layered hexagonal phase of GaN with a scandium cation fraction of 45.8%, constrained to stay flat, zero stress, one Ga<sub>26</sub>Sc<sub>22</sub>N<sub>48</sub> special quasirandom structure (SQS); r2SCAN+rVV10; mean Bader charge on Ga atoms 1.66 e; mean Bader charge on Sc atoms 1.89 e; mean Bader charge on N atoms -1.77 e
layered hexagonal (held flat) GaN with Y on 50% of the cation sites, stress-free, one quasi-random Ga24Y24N48 cell; r2SCAN+rVV10; mean Bader charge on Ga atoms 1.58 e; mean Bader charge on Y atoms 1.98 e; mean Bader charge on N atoms -1.78 e
(Mg, Zr)-codoped w-GaN with Mg on 16.7% and Zr on 16.7% of cation sites, (0001) growth plane, 0% biaxial strain, disorder represented by a single quasi-random Ga<sub>32</sub>Mg<sub>8</sub>Zr<sub>8</sub>N<sub>48</sub> supercell; r2SCAN+rVV10; mean Bader charge on Ga atoms 1.64 e; mean Bader charge on Mg atoms 1.70 e; mean Bader charge on Zr atoms 2.29 e; mean Bader charge on N atoms -1.76 e
layered hexagonal GaN alloyed with Ca and Ge (16.7% and 16.7% of the cation sublattice, respectively), flat layers imposed, zero stress, one Ga<sub>32</sub>Ca<sub>8</sub>Ge<sub>8</sub>N<sub>48</sub> special quasirandom structure (SQS); r2SCAN+rVV10; mean Bader charge on Ga atoms 1.67 e; mean Bader charge on Ca atoms 1.43 e; mean Bader charge on Ge atoms 2.03 e; mean Bader charge on N atoms -1.69 e
layered hexagonal phase of GaN with an indium cation fraction of 33.3%, constrained to stay flat, on a wurtzite-phase (0001) template at +3% epitaxial strain, single quasirandom Ga<sub>32</sub>In<sub>16</sub>N<sub>48</sub> supercell; r2SCAN+rVV10; mean Bader charge on Ga atoms 1.68 e; mean Bader charge on In atoms 1.63 e; mean Bader charge on N atoms -1.66 e
Ga,Nb-codoped polar orthorhombic Hf<sub>0.5</sub>Zr<sub>0.5</sub>O<sub>2</sub> (Pca2₁) with 12.5% Ga and 12.5% Nb on the cation sites, zero stress, one Hf<sub>12</sub>Zr<sub>12</sub>Ga<sub>4</sub>Nb<sub>4</sub>O<sub>64</sub> special quasirandom structure (SQS); r2SCAN+rVV10; mean Bader charge on Ga atoms 2.02 e; mean Bader charge on Hf atoms 2.73 e; mean Bader charge on Zr atoms 2.69 e; mean Bader charge on Nb atoms 2.88 e; mean Bader charge on O atoms -1.32 e
ytterbium-doped GaN, rocksalt phase, doping level 16.7% of cation sites, zero stress, one Ga<sub>40</sub>Yb<sub>8</sub>N<sub>48</sub> special quasirandom structure (SQS); r2SCAN+rVV10; mean Bader charge on Ga atoms 1.70 e; mean Bader charge on Yb atoms 1.98 e; mean Bader charge on N atoms -1.75 e
wurtzite-structure GaN with 2.08% of its cation sites occupied by B, zero stress, one Ga<sub>47</sub>BN<sub>48</sub> special quasirandom structure (SQS); r2SCAN+rVV10; mean Bader charge on Ga atoms 1.67 e; mean Bader charge on B atoms 2.20 e; mean Bader charge on N atoms -1.68 e
NaCl-type GaN with 25% Ca and 25% Hf substitution on the cation sublattice, zero stress, one Ga<sub>24</sub>Ca<sub>12</sub>Hf<sub>12</sub>N<sub>48</sub> special quasirandom structure (SQS); r2SCAN+rVV10; mean Bader charge on Ga atoms 1.61 e; mean Bader charge on Hf atoms 2.41 e; mean Bader charge on Ca atoms 1.44 e; mean Bader charge on N atoms -1.77 e
NaCl-type GaN with 4.17% Zn and 4.17% Si substitution on the cation sublattice, zero stress, one Ga<sub>44</sub>Zn<sub>2</sub>Si<sub>2</sub>N<sub>48</sub> special quasirandom structure (SQS); r2SCAN+rVV10; mean Bader charge on Ga atoms 1.76 e; mean Bader charge on Si atoms 3.10 e; mean Bader charge on Zn atoms 1.23 e; mean Bader charge on N atoms -1.80 e
Ga,F-codoped monoclinic ZrO<sub>2</sub> (P21/c) with Ga on 3.12% of cation sites and F on 1.56% of anion sites, zero stress, one Zr<sub>31</sub>GaO<sub>63</sub>F special quasirandom structure (SQS); r2SCAN+rVV10; mean Bader charge on Ga atoms 2.03 e; mean Bader charge on Zr atoms 2.68 e; mean Bader charge on O atoms -1.34 e; mean Bader charge on F atoms -0.80 e
(Mg, Hf)-codoped w-GaN with Mg on 16.7% and Hf on 16.7% of cation sites, (0001) growth plane, +2% biaxial strain, disorder represented by a single quasi-random Ga<sub>32</sub>Mg<sub>8</sub>Hf<sub>8</sub>N<sub>48</sub> supercell; r2SCAN+rVV10; mean Bader charge on Ga atoms 1.64 e; mean Bader charge on Mg atoms 1.70 e; mean Bader charge on Hf atoms 2.34 e; mean Bader charge on N atoms -1.77 e
Zn/Zr co-doped zinc-blende GaN (12.5% Zn and 12.5% Zr, as fractions of cation sites), zero stress, one Ga<sub>36</sub>Zn<sub>6</sub>Zr<sub>6</sub>N<sub>48</sub> special quasirandom structure (SQS); r2SCAN+rVV10; mean Bader charge on Ga atoms 1.64 e; mean Bader charge on Zr atoms 2.28 e; mean Bader charge on Zn atoms 1.09 e; mean Bader charge on N atoms -1.65 e
hexagonal wurtzite GaN having Be on 12.5% of its cation sites and compensating vacancies on 4.17% of its N sites, zero stress, one Ga<sub>42</sub>Be<sub>6</sub>N<sub>46</sub> special quasirandom structure (SQS); r2SCAN+rVV10; mean Bader charge on Ga atoms 1.65 e; mean Bader charge on Be atoms 1.72 e; mean Bader charge on N atoms -1.74 e
antipolar orthorhombic (Pbca) Hf0.5Zr0.5O2 with Ga on 6.25% of the cation sites and compensating vacancies on 1.56% of the O sites, clamped to the polar phase's (111) plane at +1% biaxial strain, in its own lowest orientation, one quasi-random Hf15Zr15Ga2O63 cell; r2SCAN+rVV10; mean Bader charge on Ga atoms 2.00 e; mean Bader charge on Hf atoms 2.73 e; mean Bader charge on Zr atoms 2.68 e; mean Bader charge on O atoms -1.35 e
zb-GaN:Er with Er on 33.3% of cation sites, zero stress, one Ga<sub>32</sub>Er<sub>16</sub>N<sub>48</sub> special quasirandom structure (SQS); r2SCAN+rVV10; mean Bader charge on Ga atoms 1.60 e; mean Bader charge on Er atoms 1.89 e; mean Bader charge on N atoms -1.70 e
(Ca, Ti)-codoped w-GaN with Ca on 16.7% and Ti on 16.7% of cation sites, zero stress, one Ga<sub>32</sub>Ca<sub>8</sub>Ti<sub>8</sub>N<sub>48</sub> special quasirandom structure (SQS); r2SCAN+rVV10; mean Bader charge on Ga atoms 1.64 e; mean Bader charge on Ca atoms 1.45 e; mean Bader charge on Ti atoms 2.02 e; mean Bader charge on N atoms -1.67 e
layered hexagonal phase of GaN with an indium cation fraction of 50%, constrained to stay flat, zero stress, one Ga<sub>24</sub>In<sub>24</sub>N<sub>48</sub> special quasirandom structure (SQS); r2SCAN+rVV10; mean Bader charge on Ga atoms 1.67 e; mean Bader charge on In atoms 1.63 e; mean Bader charge on N atoms -1.65 e
NaCl-type GaN with 25% Mg and 25% Zr substitution on the cation sublattice, zero stress, one Ga<sub>24</sub>Mg<sub>12</sub>Zr<sub>12</sub>N<sub>48</sub> special quasirandom structure (SQS); r2SCAN+rVV10; mean Bader charge on Ga atoms 1.69 e; mean Bader charge on Zr atoms 2.37 e; mean Bader charge on Mg atoms 1.72 e; mean Bader charge on N atoms -1.86 e
zb-GaN:La with La on 25% of cation sites, zero stress, one Ga<sub>36</sub>La<sub>12</sub>N<sub>48</sub> special quasirandom structure (SQS); r2SCAN+rVV10; mean Bader charge on Ga atoms 1.60 e; mean Bader charge on La atoms 1.82 e; mean Bader charge on N atoms -1.65 e
wurtzite-structure GaN with 8.33% of its cation sites occupied by Gd, (0001) growth plane, -3% biaxial strain, disorder represented by a single quasi-random Ga<sub>44</sub>Gd<sub>4</sub>N<sub>48</sub> supercell; r2SCAN+rVV10; mean Bader charge on Ga atoms 1.66 e; mean Bader charge on Gd atoms 1.88 e; mean Bader charge on N atoms -1.68 e
NaCl-type GaN with 16.7% Mg and 16.7% Si substitution on the cation sublattice, zero stress, one Ga<sub>32</sub>Mg<sub>8</sub>Si<sub>8</sub>N<sub>48</sub> special quasirandom structure (SQS); r2SCAN+rVV10; mean Bader charge on Ga atoms 1.75 e; mean Bader charge on Si atoms 3.11 e; mean Bader charge on Mg atoms 1.72 e; mean Bader charge on N atoms -1.97 e
wurtzite GaN with Li on 8.33% of the cation sites and P on 8.33% of the cation sites, stress-free, one quasi-random Ga40Li4P4N48 cell; r2SCAN+rVV10; mean Bader charge on Ga atoms 1.66 e; mean Bader charge on Li atoms 0.87 e; mean Bader charge on P atoms 3.42 e; mean Bader charge on N atoms -1.74 e
layered hexagonal phase of GaN with a boron cation fraction of 8.33%, constrained to stay flat, on a wurtzite-phase (0001) template at -3% epitaxial strain, single quasirandom Ga<sub>44</sub>B<sub>4</sub>N<sub>48</sub> supercell; r2SCAN+rVV10; mean Bader charge on Ga atoms 1.66 e; mean Bader charge on B atoms 2.29 e; mean Bader charge on N atoms -1.71 e
layered hexagonal GaN, held flat, with Ge substituted on 6.25% of cation sites and 2.08% of cation sites left vacant for charge compensation, zero stress, one Ga<sub>44</sub>Ge<sub>3</sub>N<sub>48</sub> special quasirandom structure (SQS); r2SCAN+rVV10; mean Bader charge on Ga atoms 1.71 e; mean Bader charge on Ge atoms 2.12 e; mean Bader charge on N atoms -1.70 e
rocksalt-structured GaN with substitutional Zr (18.8% of cation sites) and charge-compensating cation vacancies (6.25% of cation sites), zero stress, one Ga<sub>36</sub>Zr<sub>9</sub>N<sub>48</sub> special quasirandom structure (SQS); r2SCAN+rVV10; mean Bader charge on Ga atoms 1.71 e; mean Bader charge on Zr atoms 2.40 e; mean Bader charge on N atoms -1.73 e
(Ca, Ti)-codoped w-GaN with Ca on 12.5% and Ti on 12.5% of cation sites, zero stress, one Ga<sub>36</sub>Ca<sub>6</sub>Ti<sub>6</sub>N<sub>48</sub> special quasirandom structure (SQS); r2SCAN+rVV10; mean Bader charge on Ga atoms 1.65 e; mean Bader charge on Ti atoms 2.03 e; mean Bader charge on Ca atoms 1.45 e; mean Bader charge on N atoms -1.67 e
wurtzite GaN with B on 4.17% of the cation sites, (0001) film at +3% biaxial strain, one quasi-random Ga46B2N48 cell; r2SCAN+rVV10; mean Bader charge on Ga atoms 1.65 e; mean Bader charge on B atoms 2.17 e; mean Bader charge on N atoms -1.67 e
(Zn, Ge)-codoped w-GaN with Zn on 16.7% and Ge on 16.7% of cation sites, zero stress, one Ga<sub>32</sub>Zn<sub>8</sub>Ge<sub>8</sub>N<sub>48</sub> special quasirandom structure (SQS); r2SCAN+rVV10; mean Bader charge on Ga atoms 1.67 e; mean Bader charge on Zn atoms 1.12 e; mean Bader charge on Ge atoms 2.07 e; mean Bader charge on N atoms -1.64 e
layered hexagonal phase of Ga<sub>0.75</sub>Sc<sub>0.25</sub>N with an indium cation fraction of 8.33%, constrained to stay flat, zero stress, one Ga<sub>32</sub>Sc<sub>12</sub>In<sub>4</sub>N<sub>48</sub> special quasirandom structure (SQS); r2SCAN+rVV10; mean Bader charge on Ga atoms 1.68 e; mean Bader charge on In atoms 1.62 e; mean Bader charge on Sc atoms 1.90 e; mean Bader charge on N atoms -1.73 e
monoclinic (P21/c) Hf0.5Zr0.5O2 with Ga on 6.25% of the cation sites and compensating vacancies on 1.56% of the O sites, stress-free, one quasi-random Hf15Zr15Ga2O63 cell; r2SCAN+rVV10; mean Bader charge on Ga atoms 2.00 e; mean Bader charge on Hf atoms 2.72 e; mean Bader charge on Zr atoms 2.68 e; mean Bader charge on O atoms -1.35 e
planar-constrained layered hexagonal phase of GaN with scandium occupying entire c-axis columns at a cation fraction of 41.7%, relaxed lattice, Ga<sub>28</sub>Sc<sub>20</sub>N<sub>48</sub> simulation cell; r2SCAN+rVV10; mean Bader charge on Ga atoms 1.66 e; mean Bader charge on Sc atoms 1.90 e; mean Bader charge on N atoms -1.76 e